Simulation summary

tetragonal Rh<sub>4</sub>Ni<sub>3</sub>Ge (100) in I4/mmm, #139, d<sub>slab</sub> = 5.7 Å
functional: vdW-DF-C09
total magnetic moment per atom: 0.23 Bohr magnetons per atom